- Mo(cyclo[CCHCHCHCH])Cp adsorbed on Mo/N-terminated β-Mo2N(001): rev-vdW-DF2 shortest Mo–N bond length between adsorbate and surface 2.10 Å, shortest bond between an Mo atom of the adsorbate and an Mo atom of the surface 2.53 Å, shortest C–Mo bond length between adsorbate and surface 2.23 Å, shortest H–Mo bond length between adsorbate and surface 2.09 Å, d_max(C-C) within the adsorbate 1.49 Å, d_C–H of the adsorbed species 1.15 Å